First-principles data

DFT (r2SCAN) gives (311) cleavage of C [Fd-3m, no. 227] (cut between atomic planes 0.80 Å apart) (remark: on a k-mesh that may miss the band edges) a theoretical Eg with the two halves rigidly pulled apart by 1.05 Å of 0.00 eV, a theoretical Eg with the two halves rigidly pulled apart by 1.4 Å of 0.00 eV, a theoretical Eg with the two halves rigidly pulled apart by 1.9 Å of 0.00 eV, a theoretical Eg with the two halves rigidly pulled apart by 2.6 Å of 0.00 eV and a theoretical Eg with the two halves rigidly pulled apart by 3.6 Å of 0.00 eV.
BEEF-vdW on rev-vdW-DF2 geometries predicts that an ordered monolayer of the phosphonic acid C10H6F17O3P (R-PO(OH)2 → RPO3H* + ½ H2, R = 1H,1H,2H,2H-perfluorodecyl) on bare Rh(111) (2.68 molecules per nm², 1 per cell) (remark: not checked against measurements) has a reaction energy per molecule relative to the uncoated surface and gas-phase molecules (negative = favorable) of -1.67 eV and a work function of the unfunctionalized surface of 5.36 eV.
PBEsol on r2SCAN geometries gives Cd on Al's site in PtAl2 [Fm-3m] (remark: not checked against measurements) a defect formation energy of dissolved Cd, chemical potentials fixed by bulk Cd and bulk Al of 1.26 eV.
RPBE on r2SCAN geometries gives vacancy-mediated migration of Mn in HfC [Fm-3m, no. 225] (on C's site, paired with a vacancy of C, rich limits set by the pure elements or spontaneous vacancies, ignoring other compounds) (remark: the same calculation in r2SCAN missed its lab check; diffusion in real samples may be far faster) an activation energy for diffusion including vacancy formation in the hafnium-rich limit of 2.05 eV and an activation energy for diffusion including vacancy formation in the carbon-rich limit of 3.17 eV.
hybrid DFT (HSE06) gives S on Si's site next to Sn on Si's site in diamond cubic Si [Fd-3m] (charge +1, spin 1/2, about C3v symmetry, nucleus: Sn with 3 Si at 2.53 Å and 1 S at 2.65 Å, part of the defect, 4.03 Å from the atom with the most spin) (remark: probably depends on the cell's size) a Voronoi atomic spin population ρ of 0.067 electrons, a l = 0 projected spin population in the atom's PAW sphere of 0.002 electrons and a p-projected spin magnetization within the atom's PAW sphere of 0.032 electrons.
rev-vdW-DF2 predicts that an ordered monolayer of the alcohol C4H10O (R-OH → RO* + ½ H2, R = butyl) on unmodified aluminum (111) (remark: not checked against measurements; a thicker slab binds a little more weakly; a small difference, which magnifies errors) has a ΔE per added molecule (3.63 → 4.15 molecules/nm², ΔE < 0 favorable) of -1.1 eV and a ΔE per added molecule (4.15 → 4.84 molecules/nm², ΔE < 0 favorable) of -1.5 eV.
LAK on r2SCAN geometries predicts that an O atom (bonded to 2 In, 1 Ga and 1 Zn; 2.86 Å from the defect) at interstitial H (charge +1; as a hydroxyl; nearest metals Zn at 2.5 Å, In at 2.6 Å, Zn at 2.7 Å, Ga at 2.9 Å and Zn at 2.9 Å) in amorphous In-Ga-Zn-O (In:Ga:Zn = 2:1:1) (remark: such values missed their lab check; a learned potential made the glass; includes a lasting rearrangement of the glass) has a ¹⁷O NMR quadrupolar coupling parameter C_Q of -1.33 MHz.
HSE06 ΔSCF on r2SCAN+rVV10 geometries predicts that an F atom (in F5W; bonded to W) of the adsorbed product of the step O-H* + WF6 → O-WF5* + HF on Ge(100)-(2×1) with one OH and one H coadsorbed on each dimer in a non-alternating arrangement along the row (coverage 0.78 per nm²) (remark: not checked against measurements; the product may have lower forms; less sure, as electrons probably drifted into a level that the hole pulls down) has a F 1s XPS chemical shift referenced to the F atom bonded to W in the free WF6 molecule of -3.83 eV.